Fe1 Ir1 O3 (space group R3c) by r²SCAN -> calculated Eg^dir 0.84 eV
O12 Rh2 Si3 Sr3 (space group Ia-3d) by r²SCAN -> cell volume per atom 11.9 Å³/atom